* Cu3Au-type PdCu3, Cu-site Bi, 1 in 24: hybrid DFT (HSE06) density of states within about 0.4 eV of the Fermi energy 0.184 states/eV per atom
* Y10In3Te3 [P-62m]: DFT (LDA) density of states within about 0.4 eV of the Fermi energy 0.836 states/eV per atom
* ScNb2B6 [P6/mmm], (10-10) slab, 9.3 Å film: hybrid DFT (HSE06) density of states within about 0.2 eV of the Fermi energy 0.258 states/eV per atom
* GaAl3PSb3 [Amm2]: hybrid DFT (HSE06) (remark: doubtful: it includes the strain energy of another functional's geometry) ΔEf -0.33 eV per atom
* L12 Au3Cu, Au-site Pb, 1 in 24: PET-OMAD-S (machine-learned potential) substitution energy E_sub 0.87 eV
* SrZnSn2 [P21/m], (010) surface, 13.5 Å film: hybrid DFT (HSE06) (remark: doubtful: it includes the strain energy of another functional's geometry) γ_surf 0.56 J m⁻²
* HfPdSi [P-62m], (10-10) slab, 7.6 Å film: DFT (r2SCAN) γ_surf 2.05 J m⁻²
* NbCoGe [P63mc]: DFT (PBEsol) ΔEf -0.51 eV per atom
* Cs4STe [R-3m]: B3PW91 calculated band-gap energy 3.06 eV
* Al3InGa4P6Sb2 [Pm]: DFT (r2SCAN) energy relative to the composition-weighted average of In2Ga2P3Sb and Al2Ga2P3Sb in their R3m forms 1.877 meV per atom
* TiPt2, (010) slab, about 8 Å thick, with Ni for the outermost Pt: DFT (r2SCAN) density of states within about 0.2 eV of the Fermi energy 0.858 states/eV per atom, spin polarisation near the Fermi level 5.75 %, largest single-site spin moment (m_max) 0.818 μ_B
* Ir5RhCo8 [C2]: MACE-MPA-0 (machine-learned potential) volume 12.7 Å3/atom
* Mo2C [P-31m], Hf substituting for Mo, 1 in 18: hybrid DFT (HSE06) (remark: doubtful) substitution energy E_sub -1.43 eV
* Cd2HgS2Te [I-4m2], Te-site Bi, 1 in 5: DD-r2SCANH (remark: doubtful) total spin moment per cell 3 μ_B
* InSnSe3 [P-1], (001) slab, 21.6 Å film: DFT (PBEsol) vacuum work function 5.20 eV
* CaIrSn, (100) film, about 11 Å thick (on the ordered crystal's own axes), with La for the outermost Ca: rMS-RPBEl vacuum work function 2.91 eV
* CdAs2 [P41212], (001) slab, 20.6 Å film: r2SCAN+D3(BJ) electron affinity 3.39 eV
* Ca2IrCuN [P4/mmm], neutral missing Ir atom, 30-atom cell, from the pure elements: r2SCAN+SOC (remark: doubtful: it includes the strain energy of another functional's geometry) ΔEf 2.38 eV
* Ca3Pd2Ag7 [C2/m], neutral missing Pd atom, 36-atom cell, from the pure elements: MACE-MPA-0 (machine-learned potential) ΔEf 0.92 eV
* BaAuCu [P-6m2]: hybrid DFT (HSE06) (remark: doubtful) density of states within about 0.4 eV of the Fermi energy 0.328 states/eV per atom
* La2Zn4Ga3Sn [P-4m2]: r2SCAN+SOC density of states within about 0.4 eV of the Fermi energy 0.264 states/eV per atom
* SnTeO5 [C2/c]: MACE-MPA-0 (machine-learned potential) volume 16.6 Å3/atom
* La3Pd [Cmcm], neutral native La interstitial, 24-atom cell: hybrid DFT (HSE06) density of states within about 0.4 eV of the Fermi energy 0.959 states/eV per atom
* RbHg2InTe4 [I222], neutral missing Rb atom, 32-atom cell: hybrid DFT (HSE06) (remark: doubtful) total spin moment per cell 1 μ_B